Compound & Space group & Method & Result \\
\hline
Sc$_{2}$Ni$_{2}$Cu & Immm & r2SCAN & ΔH$_{f}$ -0.4 eV atom⁻¹ \\
Na2LiCrF6 & P21/c & r2SCAN+U & average QTAIM charge of Na 0.91 e; average QTAIM charge of Li 0.92 e; average QTAIM charge of Cr 2.04 e; average QTAIM charge of F -0.80 e \\